First-principles data

BaMnSb2 in I4/mmm, -0.75% uniaxial strain along [110] | DFT-r2SCAN | average lateral strain: 0.216 %